## Pt6AuGa (P4/mmm), Li substituting for Au, 1 in 4
hybrid DFT (HSE06) results
remark: doubtful: it includes the strain energy of another functional's geometry
substitution energy: -1.87 eV

## CuPd₆Fe₂ (No. 69), (100) slab, 5.8 Å slab
hybrid DFT (HSE06) results
remark: doubtful: it includes the strain energy of another functional's geometry
surface energy: 1.58 J/m²

## In₄SSe₂Te₃ (No. 8), Ge_In (next to 5 Te), 1 out of 12
r2SCAN+D3(BJ) results
remark: doubtful: the cells may differ in a second way, such as a distortion that only some of them made, so their differences needn't come from the stated change
density of states within about 0.4 eV of the Fermi level: 0.258 states/eV per atom

## Ga₃Pd₂Y₂ (No. 12), neutral Vac_Pd, cell size N_atoms = 28
DFT (r2SCAN) results
density of states within about 0.4 eV of the Fermi level: 0.555 states/eV per atom

## MgZn2SnSe4 (I-42m)
DFT-PBEsol results
remark: doubtful: the cell and its end members may not have kept one structure
energy of mixing from Zn3SnSe4 and Mg3SnSe4 in the I-42m structure: 13.78 meV/atom

## Nb₂B₃ (No. 15), Al_B (site 1 of 3), 1 out of 30
DFT (r2SCAN) results
lattice constant a: 3.322 Å
lattice constant b: 19.67 Å
lattice constant c: 3.150 Å
mean distance from the doped site to its 3 nearest neighbours: 2.024 Å
change in volume per atom: 2.046 %

## Ru₈V₅TaSc₂ (No. 139)
PET-OMat-S (machine-learned potential) results
transverse speed of sound in a polycrystal: 3.058 km/s
elastic Debye temperature: 416.9 K

## L12 Rh₃Nb, Pd_Rh, doped with 16.7% palladium
DFT (r2SCAN) results
lattice constant a: 3.881 Å
mean distance from the doped site to its 12 nearest neighbours: 2.744 Å
change in volume per atom: 0.898 %

## Pt6Ge3Si (C2/m), Au substituting for Pt (next to 3 Ge, 5 Pt and 2 Si), 1 in 18
hybrid DFT (HSE06) results
density of states within about 0.4 eV of the Fermi level: 0.275 states/eV per atom

## Hf₄C₂AsTe (No. 187), (112̄0) slab, 8.6 Å slab
hybrid DFT (HSE06) results
remark: doubtful: it includes the strain energy of another functional's geometry
surface energy: 1.96 J/m²

## Cu₄NiCo (No. 156), (112̄0) slab, 5.0 Å slab
EAM (force field) results
surface energy: 1.86 J/m²

## Pt2S2SeTe (P3m1), Cl substituting for Te (site 2 of 2), 1 in 6
HSE06+D3(BJ) results
substitution energy: 0.46 eV